Simulation summary

DFT (LDA) run on a 4-layer stack of WSe2 in AbA BcB AbA BcB stacking, sites lettered from the bottom, anions in capitals (remark: not checked against measurements) finished: interlayer distance between the facing atomic planes of layers 1 and 2 from the bottom = 3.079 angstrom, interlayer distance between the facing atomic planes of layers 2 and 3 from the bottom = 3.088 angstrom, interlayer distance between the facing atomic planes of layers 3 and 4 from the bottom = 3.082 angstrom
r²SCAN+rVV10 run on 5-layer stack of WS2 in AbA BcB CbC BaB AcA stacking, sites lettered from the bottom, anions in capitals finished: interlayer distance between the facing atomic planes of layers 1 and 2 from the bottom = 3.129 angstrom, interlayer distance between the facing atomic planes of layers 2 and 3 from the bottom = 3.127 angstrom, interlayer distance between the facing atomic planes of layers 3 and 4 from the bottom = 3.119 angstrom, interlayer distance between the facing atomic planes of layers 4 and 5 from the bottom = 3.128 angstrom
optB86b-vdW run on 5-layer stack of BN in Ab Bc Cb Ba Ac stacking, sites lettered from the bottom, anions in capitals (remark: not checked against measurements) finished: interlayer distance between the facing atomic planes of layers 1 and 2 from the bottom = 3.259 angstrom, interlayer distance between the facing atomic planes of layers 2 and 3 from the bottom = 3.263 angstrom, interlayer distance between the facing atomic planes of layers 3 and 4 from the bottom = 3.247 angstrom, interlayer distance between the facing atomic planes of layers 4 and 5 from the bottom = 3.258 angstrom
rev-vdW-DF2 run on 4-layer MoS2 nanosheet with AbA–BcB–AbA–BcB interlayer registry, sites lettered from the bottom, anions in capitals (remark: not checked against measurements) finished: interlayer distance between the facing atomic planes of layers 1 and 2 from the bottom = 3.018 angstrom, interlayer distance between the facing atomic planes of layers 2 and 3 from the bottom = 3.018 angstrom, interlayer distance between the facing atomic planes of layers 3 and 4 from the bottom = 3.020 angstrom